## diamond cubic Si (Fd3̄m), pair made of In on a lattice site and an O interstitial defect, charge 0, spin 1/2, about Cs symmetry, nucleus: Si with 3 Si at 2.32 to 2.35 Å and 1 In at 2.53 Å, 3.79 Å from the atom with the most spin
DD-PBE0 on HSE06 geometries results
net spin on the atom (in its Voronoi cell): 0.118 electrons

## 4H-SiC, B interstitial defect, 4H polytype, charge +2, spin 1/2, about C3v symmetry, nucleus: Si with 4 C at 1.87 to 1.94 Å, 2.46 Å from the atom with the most spin, mean of 3 alike
r2SCAN on HSE06 geometries results
net spin on the atom (in its Voronoi cell): 0.040 electrons